## ErSi on Si(001), with segregated Ga
r²SCAN with HSE06 band edges results
remark: this method failed its lab check; 4f levels left out
electron barrier: 0.52 eV
hole barrier: 0.60 eV

## TaPd₂/AlGaN₂(0001) Schottky contact
r²SCAN with HSE06 band edges results
remark: this method failed its lab check
electron barrier: 1.06 eV
hole barrier: 3.12 eV

## Ru on 4H-SiC(000-1)
r²SCAN with HSE06 band edges results
remark: this method failed its lab check
electron barrier: 1.29 eV
hole barrier: 1.85 eV

## Nb₅Si₃/InAlAs₂(001) Schottky contact
r²SCAN with HSE06 band edges results
remark: this method failed its lab check
electron barrier: 0.63 eV
hole barrier: 0.73 eV

## Ta₂B/InGaP₂(110) Schottky contact
r²SCAN with HSE06 band edges results
remark: this method failed its lab check
electron barrier: 0.71 eV
hole barrier: 1.02 eV

## TiN(100) contact to 1L-WSSe (Se side down)
r²SCAN+rVV10 with HSE06 band edges results
remark: this method failed a lab check: a barrier's change between two contacts, against spectra
electron barrier: 0.278 eV
hole barrier: 1.652 eV

## WGe₂/H-terminated diamond(001) Schottky contact
r²SCAN with HSE06 band edges results
remark: this method failed its lab check
electron barrier: 4.95 eV
hole barrier: 0.35 eV

## Ni₂Ge/InGaP₂(110) Schottky contact
r²SCAN with HSE06 band edges results
remark: this method failed a lab check: a barrier's change between two contacts on one III–V crystal; this method failed a lab check: a barrier's change between two nitrides or other such compounds on Si or Ge
electron barrier: 0.81 eV
hole barrier: 0.93 eV